Calculated properties

Ni2Cu3 (C2/m), -3% uniaxial strain along [100], other dimensions held | r2SCAN meta-GGA | mean distance to the nearest neighbour: 2.421 Å | shortest distance from Ni to its first shell of neighbours: 2.424 Å | longest distance from Ni to its first shell of neighbours: 2.507 Å
cupric oxide (CuO), 2D sheet | DFT (PBEsol) | mean distance to the nearest neighbour: 1.924 Å | height between the outermost atoms: 0.514 Å | lattice constant a: 3.813 Å | mean distance from the Cu site to its 4 nearest neighbours: 1.924 Å
AgIn (P4/mmm), +3% biaxial strain in the (110) plane, other dimensions held | r2SCAN meta-GGA | mean distance to the nearest neighbour: 3.107 Å | shortest distance from In to its first shell of neighbours: 3.107 Å | longest distance from In to its first shell of neighbours: 3.153 Å
silver antimonate (AgSbO3) (R-3), on the lattice of NaSbO3 | r2SCAN meta-GGA | mean distance to the nearest neighbour: 2.041 Å | mean distance from the Ag site to its 6 nearest neighbours: 2.444 Å